Formula & Space group & System & Method & Remark & Maximum zone-center phonon frequency (no LO-TO splitting) [cm^-1] \\
\hline
WSiAs & P4/nmm & - & BLYP & without LO-TO splitting & 392 \\
Zn2SeTe & P-4m2 & - & PBE & without LO-TO splitting & 184 \\
As$_3$Sb & Pm & under 0.5 GPa pressure & LDA & without LO-TO splitting & 217 \\
boron nitride & - & nanosheet, biaxial in-plane strain ε = +1.5% & MACE-MPA-0 (machine-learned potential) & without LO-TO splitting & 716 \\